First-principles data

Compound & Symmetry & Case & Functional & Remark & Result \\
\hline
copper chromium sulfide CuCrS$_2$ & R3m & (11-20) slab, 6.9 Å thick film & DFT (PBEsol) & - & largest local spin magnetic moment μ$_{spin}$ 2.864 μB \\
tungsten titanium oxide WTiO$_4$ & P2$_1$/c & - & DFT (PBEsol) & - & closest atom–atom distance 1.965 Å \\
Ge1 Ni1 Pt1 Si1 & P2$_1$ & (001) slab, 14.1 Å thick film & DFT (r2SCAN) & - & work function φ 4.87 eV \\
scandium iridium silicide Sc$_4$Ir$_7$Si$_6$ & Im-3m & point defect Zr$_\text{Sc}$, site fraction 1/8 & DFT (r2SCAN) & - & substitution energy E$_{sub}$ 0.07 eV \\
Hf4S3Se5 & - & sheet & DFT (r2SCAN) & - & calculated electronic band gap 1.04 eV \\
C1 N1 Nb1 Ta1 & P-6 & point defect P$_\text{C}$, dopant: P, 16.7% & DFT (PBEsol) & - & mean density of states in a window of roughly ±0.4 eV centred on E$_F$ 0.326 states/eV per atom \\
ordered Mg$_{0.2}$Zn$_{0.8}$O & Imm2 & - & r²SCAN+D3(BJ)-ATM & - & mean atomic volume 11.7 Å3/atom \\
titanium molybdenum sulfide TiMoS$_4$ & P-6m2 & point defect Cl$_\text{S}$ (next to 3 Mo), site fraction 1/16 & GFN1-xTB (tight binding) & doubtful: it relaxed to a cell whose proportions differ from the given one's by over 8% & mean density of states in a window of roughly ±0.4 eV centred on E$_F$ 0.339 states/eV per atom \\